Computed values

Crystal & Space group & Case & Functional & Remark & Surface energy per unit area [J/m^2] \\
\hline
Sc2CoAgSn2 & Pmc21 & (001) surface plane & r²SCAN+rVV10 & - & 1.5 \\
W4Mo & I4/m & (321) surface plane & r²SCAN & - & 3.7 \\
Ag4(SO4)Te & P213 & (100) surface plane & r²SCAN & - & 0.3 \\
Ta2W5 & R-3m & (0001) surface plane & LDA & - & 3.8 \\
K2C2O4 & Pbam & (001) surface & r²SCAN+rVV10 & - & 0.5 \\
TbFe2Al & P-3m1 & (11-24) surface plane & r²SCAN & - & 1.5 \\
FeCo7 & Im-3m & (110) surface plane & r²SCAN & - & 2.5 \\
TiNiGe & Pnma & (210) surface plane, without spin polarization & r²SCAN & - & 1.9 \\
Cd3InSbTe3 & R3m & (01-12) surface plane & r²SCAN+rVV10 & - & 0.4 \\
Fe6CoSi & R-3m & (11-20) surface plane & r²SCAN & - & 2.4 \\
BaPb3O4 & P-62c & (11-20) surface plane & r²SCAN+rVV10 & - & 0.6 \\
sulvanite-type Cu3VTe4 & - & (100) surface plane & r²SCAN & may be polar & 0.5 \\